Calculated properties

Bi₂ThO₅ [C2/m, no. 12]
functional: r2SCAN+U
volume: 16.5 Å³/atom

ordered Rb₀.₅Li₀.₅YGeS₃ [P2₁/m, no. 11]
functional: r2SCAN+rVV10
volume: 25.0 Å³/atom

ScPd4P2 [P42/mnm]
functional: r²SCAN
volume: 15.5 Å³/atom

half-Heusler ZrNiGe
functional: r2SCAN+rVV10
volume: 16.6 Å³/atom

YThAsTe₂ [P2₁/m, no. 11]
functional: r2SCAN+rVV10
volume: 33.0 Å³/atom

mercury titanate [R3̄, no. 148]
functional: HSE
volume: 12.3 Å³/atom

MnAl₃₅ON₃₅ [P3m1, no. 156]
functional: r²SCAN
volume: 10.5 Å³/atom

Mg7MnScGa8Al7O32 [P1]
functional: r²SCAN
volume: 9.9 Å³/atom

AgGaSnF₇ [Imma, no. 74]
functional: r²SCAN
volume: 15.8 Å³/atom

SnV(BO₃)₂ [R3̄, no. 148]
functional: r²SCAN
volume: 9.8 Å³/atom

Sr2CuRuO6 [P21/m]
functional: r²SCAN
volume: 11.9 Å³/atom

yttrium sesquiselenide [Ia3̄, no. 206]
functional: r²SCAN
volume: 29.1 Å³/atom

ordered Ta₂Se₀.₅S₀.₅ [P4/nmm, no. 129]
functional: r2SCAN+D4
volume: 18.1 Å³/atom

PbGe₅₃ [F4̄3m, no. 216]
functional: r2SCANh
volume: 22.9 Å³/atom

ordered Cd₀.₅Zn₀.₅In₂Se₂S₂ [F4̄3m, no. 216]
functional: r2SCAN+rVV10
volume: 23.8 Å³/atom

Ba4La16Ni20Sn37Sb3 [Cm]
functional: r²SCAN
volume: 24.1 Å³/atom